HSE06 gives CaTl2Te4 (Cccm) (on the lattice of CaIn2Te4) a calculated smallest direct gap of 0.590 eV.